{"formula": "inward H diffusion at W(100)", "case": "H at 1.2 at./nm², from its strongest binding site up to 2.15 Å under the surface to its strongest 2.15 to 4.3 Å under it, uncorrected for tunneling", "xc": "r²SCAN+rVV10 + harmonic transition-state theory on rescaled rev-vdW-DF2 geometries and vibrations", "remark": "the same calculation in rev-vdW-DF2 missed its lab check", "log10 of the rate coefficient in 1/s at 200 °C": 8.5, "log10 of the rate coefficient in 1/s at 300 °C": 9.3, "log10 of the rate coefficient in 1/s at 400 °C": 9.9}
{"formula": "N diffusing outward at the Cu(110) surface", "case": "initial state: most stable subsurface site down to 2.15 Å, final state: most stable surface site, 1.8 N atoms nm⁻²", "xc": "rev-vdW-DF2 + harmonic transition-state theory", "remark": "this method missed its lab check; a host atom moved far off its site", "log10 of the rate coefficient in 1/s at 200 °C": 12.6, "log10 of the rate coefficient in 1/s at 300 °C": 12.6, "log10 of the rate coefficient in 1/s at 400 °C": 12.7}
{"formula": "vitreous HfO2", "case": "reaction Hf-O + H2S → Hf-SH + H-O of one molecule with one Hf-O bond, one representative bond, d(Hf–O) = 2.01 Å, forming ∠Hf–O–Hf = 104° and 137°, attacked Hf bound to 5 O, leaving O to 3 Hf", "xc": "transition-state theory on r²SCAN+rVV10", "remark": "not checked against measurements; a learned potential made the glass; other bonds change too; may be several orders of magnitude too high; the search is unsure in glasses with a metal; the attacked bond doesn't fully break; no tunnelling or back reaction", "log10 of the reaction rate constant k in s⁻¹ at 25 °C, starting from the molecular precursor state beside the bond": 11.6, "log10 per-bond rate (s⁻¹, equilibrated with 1 bar of gas, 25 °C)": -78.7}
{"formula": "penetration of atomic sulfur into the silicon-terminated (111) surface of CoSi2", "case": "θ_S = 2.0 atoms/nm², lowest surface minimum → lowest subsurface minimum ≤ 2.58 Å deep", "xc": "r²SCAN+rVV10 + harmonic transition-state theory on rescaled rev-vdW-DF2 geometries and vibrations", "remark": "not checked against measurements; the thin clean slab is slightly more stable with its upper planes slid; a lower route may have been missed; the saddle leads to a state with a displaced host atom", "log10 of the rate coefficient in 1/s at 200 °C": -41.3, "log10 of the rate coefficient in 1/s at 300 °C": -31.9, "log10 of the rate coefficient in 1/s at 400 °C": -25.4}
{"formula": "penetration of atomic hydrogen into the silicon-terminated (021) surface of ZrSi2", "case": "axes c < a < b, 1.6 H atoms/nm², from its most stable site up to 2.58 Å deep to that 2.58 to 5.16 Å deep, no tunneling", "xc": "rev-vdW-DF2 + harmonic transition-state theory", "remark": "not checked against measurements", "log10 of the rate coefficient in 1/s at 200 °C": 7.5, "log10 of the rate coefficient in 1/s at 300 °C": 8.5, "log10 of the rate coefficient in 1/s at 400 °C": 9.2}
{"formula": "hydrogenated amorphous silicon carbonitride (SiCN:H) with 21% H (modelled as Si46N32C26H28)", "case": "reaction Si-H + H2 → Si-H + H2 of one molecule with one Si-H bond, at one 1.47 Å bond picked for a low transition state, with the attacked Si bonded to 1 H, 2 N and 1 C, and the leaving H to 1 Si", "xc": "transition-state theory on r²SCAN+rVV10", "remark": "not checked against measurements; the glass is a bond-switching model; this glass's gap and easiest reactions may be those of defects; may be several orders of magnitude too high; the highest of 2 saddles; the H passes by way of another atom; no tunnelling or back reaction", "log10 of the reaction rate constant k in s⁻¹ at 25 °C, starting from the molecular precursor state beside the bond": -8.6, "log10 per-bond rate (s⁻¹, equilibrated with 1 bar of gas, 25 °C)": -31.6}
{"formula": "H penetration into stepped Rh(211)", "case": "deeper penetration, 0–2.15 Å → 2.15–4.3 Å, of the weakest-bound H from a 15.5 nm⁻² layer (11 per cell), most stable site to most stable site, other adatoms kept on the surface, no tunneling correction", "xc": "RPBE + harmonic transition-state theory on rescaled rev-vdW-DF2 geometries and vibrations", "remark": "not checked against measurements", "log10 of the rate coefficient in 1/s at 200 °C": 7.6, "log10 of the rate coefficient in 1/s at 300 °C": 8.5, "log10 of the rate coefficient in 1/s at 400 °C": 9.2}
{"formula": "vitreous SnO2", "case": "reaction Sn-O + NH3 → Sn-NH2 + H-O of one molecule with one Sn-O bond, one representative bond, d(Sn–O) = 2.07 Å, forming ∠Sn–O–Sn = 113° and 128°, attacked Sn bound to 5 O, leaving O to 3 Sn", "xc": "transition-state theory on r²SCAN+rVV10", "remark": "not checked against measurements; a learned potential made the glass; other bonds change too; the search is unsure in glasses with a metal; includes the molecule's move from another atom, where it may react more easily; the attacked bond doesn't fully break; no tunnelling or back reaction", "log10 of the reaction rate constant k in s⁻¹ at 400 °C, starting from the molecular precursor state beside the bond": 3.9, "log10 of the reaction rate constant k in s⁻¹ at 900 °C, starting from the molecular precursor state beside the bond": 8.0}
{"formula": "N penetration into stepped Ru(10-15)", "case": "N coverage 9.9 nm⁻² (10 per cell), least strongly bound atom, lowest-energy subsurface site at depth ≤ 2.15 Å → lowest-energy site at depth 2.15–4.3 Å, others stay on the surface", "xc": "r²SCAN+rVV10 + harmonic transition-state theory on rescaled rev-vdW-DF2 geometries and vibrations", "remark": "not checked against measurements", "log10 of the rate coefficient in 1/s at 200 °C": -9.2, "log10 of the rate coefficient in 1/s at 300 °C": -5.3, "log10 of the rate coefficient in 1/s at 400 °C": -2.6}
{"formula": "inward diffusion of H at the Al-terminated Al3Ti(110) surface", "case": "the most weakly bound atom of an adsorbed layer of 10.0 H atoms/nm² (7 per cell), with the others left on the surface, from its most stable site up to 2.15 Å deep to that 2.15 to 5 Å deep, no tunneling", "xc": "rev-vdW-DF2 + harmonic transition-state theory", "remark": "not checked against measurements", "log10 of the rate coefficient in 1/s at 200 °C": 2.7, "log10 of the rate coefficient in 1/s at 300 °C": 4.6, "log10 of the rate coefficient in 1/s at 400 °C": 5.8}
{"formula": "vitreous InGaZnO4", "case": "reaction Ga-O + NH3 → Ga-NH2 + H-O of one molecule with one Ga-O bond, at one 1.91 Å bond of the attacked GaO5 unit, selected for low transition-state energy, the leaving O bound to 2 Ga and 1 In at 104° and 105° from the bond", "xc": "transition-state theory on r²SCAN+rVV10", "remark": "not checked against measurements; a learned potential made the glass; other bonds change too; may be several orders of magnitude too high; the search is unsure in glasses with a metal; includes the molecule's move from another atom, where it may react more easily; rough, as the saddle's unstable mode wasn't resolved; no tunnelling or back reaction", "log10 of the reaction rate constant k in s⁻¹ at 25 °C, starting from the molecular precursor state beside the bond": -4.1}
{"formula": "inward F diffusion at Ti(0001)", "case": "θ_F = 1.9 atoms/nm², lowest surface minimum → lowest subsurface minimum ≤ 2.15 Å deep", "xc": "RPBE + harmonic transition-state theory on rescaled rev-vdW-DF2 geometries and vibrations", "remark": "not checked against measurements; magnetic, but relaxed without spin", "log10 of the rate coefficient in 1/s at 200 °C": -18.1, "log10 of the rate coefficient in 1/s at 300 °C": -12.7, "log10 of the rate coefficient in 1/s at 400 °C": -8.9}
{"formula": "Cl diffusion into the Al/Ni-terminated NiAl(110) surface", "case": "Cl at 1.4 atoms/nm², initial state the most stable surface site, final state the most stable site 2.15–4.3 Å beneath the surface", "xc": "BEEF-vdW + harmonic transition-state theory on rescaled rev-vdW-DF2 geometries and vibrations", "remark": "not checked against measurements; the saddle leads to a state with a displaced host atom", "log10 of the rate coefficient in 1/s at 200 °C": -60.5, "log10 of the rate coefficient in 1/s at 300 °C": -47.8, "log10 of the rate coefficient in 1/s at 400 °C": -39.0}
{"formula": "non-crystalline SiC hydrogenated to 42 at.% H (cell formula Si40C44H60)", "case": "reaction Si-Si + HBr → Si-Br + H-Si of one molecule with one Si-Si bond, at one 2.39 Å bond picked for a low transition state, for a low product and as typical, with the attacked Si bonded to 2 C and 2 Si, and the leaving Si to 1 H, 2 C and 1 Si at angles of 98°, 116° and 116° to the bond", "xc": "transition-state theory on r²SCAN+rVV10", "remark": "not checked against measurements; the glass is a bond-switching model; may be several orders of magnitude too high; no tunnelling or back reaction", "log10 of the reaction rate constant k in s⁻¹ at 25 °C, starting from the molecular precursor state beside the bond": -0.4, "log10 per-bond rate (s⁻¹, equilibrated with 1 bar of gas, 25 °C)": -15.6}
{"formula": "vitreous LaAlO3", "case": "reaction Al-O + NH3 → Al-NH2 + H-O of one molecule with one Al-O bond, one site chosen for a low-lying TS, bond length 1.78 Å, attacked Al neighbors: 4 O, leaving O neighbors: 2 Al + 2 La, angles to the bond: 99°, 109°, 136°", "xc": "transition-state theory on r²SCAN+rVV10", "remark": "not checked against measurements; a learned potential made the glass; other bonds change too; the search is unsure in glasses with a metal; no tunnelling or back reaction", "log10 of the reaction rate constant k in s⁻¹ at 400 °C, starting from the molecular precursor state beside the bond": 11.6, "log10 of the reaction rate constant k in s⁻¹ at 900 °C, starting from the molecular precursor state beside the bond": 12.2}
{"formula": "C in-diffusion at the ferromagnetic Ni(111) surface", "case": "2.1 × 10¹⁴ C atoms/cm², migration from the most favorable site no deeper than 2.15 Å to the most favorable one 2.15–4.3 Å deep", "xc": "r²SCAN+rVV10 + harmonic transition-state theory on rescaled rev-vdW-DF2 geometries and vibrations", "remark": "the same calculation in rev-vdW-DF2 missed its lab check", "log10 of the rate coefficient in 1/s at 200 °C": -11.1, "log10 of the rate coefficient in 1/s at 300 °C": -6.9, "log10 of the rate coefficient in 1/s at 400 °C": -3.9}
{"formula": "amorphous MgAl2O4", "case": "reaction Mg-O + HF → Mg-F + H-O of one molecule with one Mg-O bond, at one 1.96 Å bond picked for a low transition state, with the attacked Mg bonded to 5 O, and the leaving O to 2 Al and 1 Mg at angles of 109° and 133° to the bond", "xc": "transition-state theory on r²SCAN+rVV10", "remark": "not checked against measurements; a learned potential made the glass; other bonds change too; may be several orders of magnitude too high; the search is unsure in glasses with a metal; includes the molecule's move from another atom, where it may react more easily; rough, as the saddle's unstable mode wasn't resolved; the attacked bond doesn't fully break; no tunnelling or back reaction", "log10 of the reaction rate constant k in s⁻¹ at 25 °C, starting from the molecular precursor state beside the bond": 9.1}
{"formula": "outward diffusion of H at the Si-terminated PtSi(011) surface", "case": "axes b < a < c, the most weakly bound atom of an adsorbed layer of 10.1 H atoms/nm² (8 per cell), with the others left on the surface, from its most stable site up to 2.37 Å deep to that on the surface, no tunneling", "xc": "r²SCAN+rVV10 + harmonic transition-state theory on rescaled rev-vdW-DF2 geometries and vibrations", "remark": "not checked against measurements", "log10 of the rate coefficient in 1/s at 200 °C": 9.4, "log10 of the rate coefficient in 1/s at 300 °C": 10.0, "log10 of the rate coefficient in 1/s at 400 °C": 10.4}
{"formula": "H12Si108 model of a-Si:H with 10% H", "case": "reaction Si-H + NH3 → Si-NH2 + H2 of one molecule with one Si-H bond, a single Si–H bond, 1.51 Å, chosen for a low product, whose attacked Si has 1 H and 3 Si nearest neighbours and whose leaving H has 1 Si", "xc": "transition-state theory on r²SCAN+rVV10", "remark": "not checked against measurements; a learned potential made the glass; may be several orders of magnitude too high; the highest of 2 saddles; no tunnelling or back reaction", "log10 of the reaction rate constant k in s⁻¹ at 25 °C, starting from the molecular precursor state beside the bond": 0.8}
{"formula": "gas-phase reaction CH3CH2NH2 → C2H4 + NH3", "xc": "transition-state theory on ωB97M(2)//PBE0-D3(BJ) with Lindemann falloff", "remark": "the same calculation in ωB97M-V missed its lab check on main-group rates", "log10 of the pressure-dependent rate constant in s⁻¹ at 300 °C and 100 Pa of N2": -12.8}
{"formula": "vitreous GeSe2", "case": "reaction Se-Se + HBr → Se-Br + H-Se of one molecule with one Se-Se bond, typical homopolar bond of 2.35 Å, target Se with 1 Se and 1 Ge neighbours, departing Se with 1 Se and 1 Ge neighbours, making 91° with the bond", "xc": "transition-state theory on r²SCAN+rVV10", "remark": "not checked against measurements; a learned potential made the glass; may be several orders of magnitude too high; no tunnelling or back reaction", "log10 of the reaction rate constant k in s⁻¹ at 25 °C, starting from the molecular precursor state beside the bond": -9.6}
{"formula": "vitreous Ga2O3", "case": "reaction Ga-O + H2 → Ga-H + H-O of one molecule with one Ga-O bond, one representative bond, d(Ga–O) = 1.92 Å, forming ∠Ga–O–Ga = 113° and 115°, attacked Ga bound to 5 O, leaving O to 3 Ga", "xc": "transition-state theory on r²SCAN+rVV10", "remark": "not checked against measurements; a learned potential made the glass; may be several orders of magnitude too high; the search is unsure in glasses with a metal; reducing the cations instead may be far more favourable; a higher saddle may lie on the way; no tunnelling or back reaction", "log10 of the reaction rate constant k in s⁻¹ at 25 °C, starting from the molecular precursor state beside the bond": -12.5, "log10 per-bond rate (s⁻¹, equilibrated with 1 bar of gas, 25 °C)": -31.1}
{"formula": "inward N diffusion at Pt(111)", "case": "N overlayer of areal density 10.6 nm⁻² (5 atoms per cell), most weakly held atom penetrating from its optimal site on the surface to its optimal site no more than 2.15 Å beneath it, remainder left adsorbed", "xc": "rev-vdW-DF2 + harmonic transition-state theory", "remark": "not checked against measurements; metastable, as a structure with two adatoms bonded lies lower", "log10 of the rate coefficient in 1/s at 200 °C": -3.6, "log10 of the rate coefficient in 1/s at 300 °C": -0.7, "log10 of the rate coefficient in 1/s at 400 °C": 1.3}
{"formula": "vitreous Hf2Si2O5N2", "case": "reaction Hf-O + NH3 → Hf-NH2 + H-O of one molecule with one Hf-O bond, one Hf–O bond (2.24 Å, chosen for a low saddle-point energy), Hf under attack 6-fold coordinated by O, leaving O shared by 1 Si and 2 Hf at 98° and 142° to the bond", "xc": "transition-state theory on r²SCAN+rVV10", "remark": "not checked against measurements; a learned potential made the glass; other bonds change too; may be several orders of magnitude too high; the search is unsure in glasses with a metal; includes the molecule's move from another atom, where it may react more easily; no tunnelling or back reaction", "log10 of the reaction rate constant k in s⁻¹ at 25 °C, starting from the molecular precursor state beside the bond": 9.6}